Simulation summary

At the LC-ωPBE-D3(BJ)/SMD//B3LYP-D4 with no outer waters level, the aqueous conversion of [In(C3H3O4)(H2O)5]²⁺ (octahedral, singlet, ligand bound by 1 carboxyl O, protonated at carboxyl O) to [In(C3H3O4)(H2O)4]²⁺ (octahedral, singlet, ligand bound by 2 carboxyl O, protonated at carboxyl O) (balanced by liquid water; ligand, in any protonation state: malonate) (remark: not checked against measurements) shows a standard free energy change ΔG° at 25 °C of 6.8 kJ mol⁻¹. According to HSE06, an interstitial O2 molecule in amorphous In-Zn oxide (In:Zn = 1:3) (at a site beside a void where it rests at charge 0 as a triplet O2 molecule, with O bonded to Zn at 2.23 Å, and O bonded to In at 2.48 Å, Fermi level at the conduction band minimum, against O2 gas) (remark: a learned potential made the glass; not checked against measurements, and a related check on crystals missed; without dispersion; one site in one model) has a charged-state formation energy (q = 0) of 2.00 eV, a charged-state formation energy (q = -1) of 0.80 eV and a charged-state formation energy (q = -2) of 0.64 eV. According to B2GP-PLYP-D3(BJ)//ωB97X-D3(BJ), the gas-phase dissociative ionization e⁻ + GaH2(SMe) → GaH(SMe)⁺ + H + 2 e⁻ (remark: not checked against measurements) has a thermodynamic threshold (T = 0 K) of 10.10 eV. According to CCSD(T)//ωB97X-D3(BJ), the gas-phase ion-pair dissociation e⁻ + SiHCl → SiCl⁺ + H⁻ + e⁻ (remark: not checked against measurements) has a thermodynamic threshold (T = 0 K) of 9.68 eV. According to optB88-vdW//rev-vdW-DF2, the reaction NH* → H* + N* on Ni/Si-terminated NiSi(010) (axes b < a < c) (remark: the same calculation in rev-vdW-DF2 missed its lab check) has an energy barrier for the surface reaction from the adsorbed initial state of 1.39 eV. According to ωB97M-V/SMD//B3LYP-D4, the aqueous cleavage of the Si-Si bond of SiH(OH)-SiH2 in the ring SiH(OH)(SiH2)4 (a cluster model of amorphous silicon) by F⁻ (3 further explicit waters, etchant at 1 mol/L, associative path) (remark: this method missed its lab check) has a gas-phase electronic energy term in the Gibbs free energy barrier ΔG‡ at 25 °C of -144.5 kJ mol⁻¹, a solvation part of ΔG<sub>act</sub> (continuum model, T = 25 °C) of 109.6 kJ mol⁻¹, a zero-point vibrational energy (ZPVE) contribution to the Gibbs energy of activation at 25 °C of 10.6 kJ mol⁻¹, a ΔH<sub>therm</sub> contribution to ΔG‡(25 °C) of -3.3 kJ mol⁻¹ and an activation entropy term −TΔS‡ at 25 °C of 64.0 kJ mol⁻¹. At the LDA level, P42/nmc-phase ZrO<sub>2</sub> with 3.12% La and 3.12% Gd cation substitution, compensated by vacancies on 1.56% of the O sites (cell and ions relaxed to zero stress, single Zr<sub>30</sub>LaGdO<sub>63</sub> SQS cell) (remark: not checked against measurements) shows a smallest pseudocubic lattice constant of 5.058 Å, a length of the middle pseudocubic axis of 5.063 Å and a maximum pseudocubic lattice parameter of 5.122 Å. According to r2SCAN+rVV10, the reaction [C2H2N3]* + Ru(tmm)(CO)3 → [C2H2N3]Ru(tmm)(CO)2* + CO (Ru(tmm)(CO)3 = tricarbonyl(trimethylenemethane)ruthenium) at a full inhibitor layer of 1,2,4-triazole (bound by triazole → C2H2N3* + ½ H2; 5.6 per nm²) on clean TiN(100) surface (cell footprint 1.78 nm²) (remark: not checked against measurements; its electronic state is in doubt) has a saddle-point energy relative to the isolated reactants of 0.66 eV and a barrier height measured from the adsorbed state of 1.31 eV.